[DFT-HSE06] h-boron nitride, hydrogen interstitial (remark: the host's gap may be too narrow): (+/−) level relative to the valence band maximum = 3.08 eV, (+/−) level's depth below the conduction band minimum = 2.44 eV